First-principles data

Compound  Symmetry  Method  Result
Ce2 Ga12 Pd1  P4/nbm  r2SCAN  largest spin moment within a sphere 0.99 μB; best other order less best altermagnet -4.4 meV per magnetic atom
Ag1 Sb1 V1  P4/nmm  r2SCAN  largest spin moment within a sphere 1.44 μB